{"compound": "Ti segregated at the Σ9 (221)[1-10] symmetric tilt grain boundary in fcc Rh", "system": "one impurity atom per 0.87 nm²", "method": "GGA-PBEsol", "remark": "the same calculation in r2SCAN missed its lab check", "energy change on moving the solute from a substitutional site in bulk Rh to the most stable segregation site [eV]": -0.18}